[r2SCAN+rVV10] monoclinic BiSb3Se6 [P21/m], (10-2) facet: E_surf = 0.25 J/m^2
[DFT-r2SCAN] γ-Ni3Mo, (001) facet, nonmagnetic calculation: work function Φ = 4.88 eV
[DFT-r2SCAN] orthorhombic PtGeS [Pca21]: bulk modulus = 147 GPa
[DFT-r2SCAN] tetragonal ZrTi2Ga4 intermetallic [I4/mmm]: E_form = -0.58 eV per atom
[DFT-HSE06] Ti3GeO8 [P2/m]: magnetic moment = 0.00 μB/atom
[DFT-r2SCAN] Pt2Si [P-62m], (11-21) surface: E_surf = 1.44 J/m^2
[DFT-r2SCAN] hexagonal zirconium copper tin hydride Zr3Cu3Sn3H2 [P-62m]: mean imaginary relative permittivity ε″ due to interband transitions in the 800–2500 nm range = 31.7, average 700–1350 nm optical absorption per particle volume for a small spherical nanoparticle in water = 5.4 μm² per μm³, average 400–700 nm optical absorption per particle volume for a small spherical nanoparticle in water = 12.5 μm² per μm³
[DFT-r2SCAN] tetragonal lithium hafnium germanide LiHfGe2 [P4/nmm]: ρ = 8.15 g/cm3, formation energy with respect to competing phases = 71 meV/atom, E_coh per atom = 4.35 eV per atom, DOS at the Fermi level = 0.43 per eV per atom